Simulation summary

Crystal; Symmetry; Case; Method; Remark; Result
1H-AlCaSi; -; r2SCAN structure; PBEsol; -; "product ρλ of resistivity and mean free path (constant mean free path, along a) 15.8 ×10⁻¹⁶ Ω m²; product ρλ of resistivity and mean free path (constant mean free path, along c) 24.0 ×10⁻¹⁶ Ω m²; product ρλ of resistivity and mean free path (constant mean free path, from the conductivity's mean over directions) 17.8 ×10⁻¹⁶ Ω m²"
cubic In3Mg; Pm-3m; -; RPBE; not checked against measurements; product ρλ of resistivity and mean free path (constant mean free path) 9.84 ×10⁻¹⁶ Ω m²
cubic Al2Pd; Fm-3m; -; r2SCAN with spin–orbit coupling; not checked against measurements; product ρλ of resistivity and mean free path (constant mean free path) 7.91 ×10⁻¹⁶ Ω m²
tetragonal TlPt5Si; P4/mmm; r2SCAN structure; HSE06; -; "product ρλ of resistivity and mean free path (constant mean free path, along a) 13.3 ×10⁻¹⁶ Ω m²; product ρλ of resistivity and mean free path (constant mean free path, along c) 18.9 ×10⁻¹⁶ Ω m²; product ρλ of resistivity and mean free path (constant mean free path, from the conductivity's mean over directions) 14.8 ×10⁻¹⁶ Ω m²"
GaMo2C MAX phase; -; r2SCAN structure; HSE06; -; "product ρλ of resistivity and mean free path (constant mean free path, along a) 7.89 ×10⁻¹⁶ Ω m²; product ρλ of resistivity and mean free path (constant mean free path, along c) 19.6 ×10⁻¹⁶ Ω m²; product ρλ of resistivity and mean free path (constant mean free path, from the conductivity's mean over directions) 9.85 ×10⁻¹⁶ Ω m²"
hexagonal Ru2Sc; P6_3/mmc; r2SCAN structure; LAK; -; "product ρλ of resistivity and mean free path (constant mean free path, along a) 14.1 ×10⁻¹⁶ Ω m²; product ρλ of resistivity and mean free path (constant mean free path, along c) 6.68 ×10⁻¹⁶ Ω m²; product ρλ of resistivity and mean free path (constant mean free path, from the conductivity's mean over directions) 10.3 ×10⁻¹⁶ Ω m²"
PuNi3-type Ir3Y; -; r2SCAN structure; r2SCAN with spin–orbit coupling; -; "product ρλ of resistivity and mean free path (constant mean free path, along a) 20.3 ×10⁻¹⁶ Ω m²; product ρλ of resistivity and mean free path (constant mean free path, along c) 23.5 ×10⁻¹⁶ Ω m²; product ρλ of resistivity and mean free path (constant mean free path, from the conductivity's mean over directions) 21.2 ×10⁻¹⁶ Ω m²"
orthorhombic NiSi; Pmmn; r2SCAN structure, axes a < b < c; HSE06; -; "product ρλ of resistivity and mean free path (constant mean free path, along a) 14.5 ×10⁻¹⁶ Ω m²; product ρλ of resistivity and mean free path (constant mean free path, along b) 15.8 ×10⁻¹⁶ Ω m²; product ρλ of resistivity and mean free path (constant mean free path, along c) 11.2 ×10⁻¹⁶ Ω m²; product ρλ of resistivity and mean free path (constant mean free path, from the conductivity's mean over directions) 13.6 ×10⁻¹⁶ Ω m²"
tetragonal RhV; P4/mmm; r2SCAN structure; PBEsol; the lattice has imaginary phonons at 295 K in one or more functionals; "product ρλ of resistivity and mean free path (constant mean free path, along a) 4.90 ×10⁻¹⁶ Ω m²; product ρλ of resistivity and mean free path (constant mean free path, along c) 5.67 ×10⁻¹⁶ Ω m²; product ρλ of resistivity and mean free path (constant mean free path, from the conductivity's mean over directions) 5.13 ×10⁻¹⁶ Ω m²"
tetragonal InAu2Lu2; P4/mbm; r2SCAN structure; PBEsol; -; "product ρλ of resistivity and mean free path (constant mean free path, along a) 25.1 ×10⁻¹⁶ Ω m²; product ρλ of resistivity and mean free path (constant mean free path, along c) 9.04 ×10⁻¹⁶ Ω m²; product ρλ of resistivity and mean free path (constant mean free path, from the conductivity's mean over directions) 15.8 ×10⁻¹⁶ Ω m²"
Ba5Al5Pb; P-6m2; r2SCAN structure; r2SCAN; -; "product ρλ of resistivity and mean free path (constant mean free path, along a) 44.2 ×10⁻¹⁶ Ω m²; product ρλ of resistivity and mean free path (constant mean free path, along c) 51.9 ×10⁻¹⁶ Ω m²; product ρλ of resistivity and mean free path (constant mean free path, from the conductivity's mean over directions) 46.5 ×10⁻¹⁶ Ω m²"
delta-TaN; Fm-3m; -; TASK; "not checked against measurements; the lattice has imaginary phonons at 295 K in one or more functionals"; product ρλ of resistivity and mean free path (constant mean free path) 4.62 ×10⁻¹⁶ Ω m²